Calculations on the reaction HfCl4 → HfCl3* + Cl* at a full inhibitor layer of bis(dimethylamino)dimethylsilane (bound by SiMe2(NMe2)2 → SiC4H12N* + C2H6N*; 1.3 per nm²) on bare cubic-phase TaN(100) with a distortion (slab cell with a surface area of 1.54 nm²) with optB88-vdW//r²SCAN+rVV10 (remark: not checked against measurements; its electronic state is in doubt; the ideal slab's distortion is peculiar to this cell) yield an activation barrier from the adsorbed state of 0.73 eV and a reaction energy from the separated reactants to the adsorbed products of -1.11 eV.
Calculations on the reaction Mo(CO)3(cht·H)* + H2 → Mo(CO)2(cht·H)(H2)* + CO on a-TiO₂ (4.1 OH nm⁻²) bearing O-Mo(CO)₃(cht·H)* from O-H* + Mo(cht)(CO)₃ → O-Mo(CO)₃(cht·H)* (slab cell with a surface area of 1.46 nm²) with r²SCAN+rVV10 (remark: not checked against measurements; a lower path may exist; one patch of a glass that a learned potential made; the ligand could probably leave far faster unaided) yield an activation barrier from the adsorbed state of 0.98 eV and a TS energy relative to separated reactants of 0.84 eV.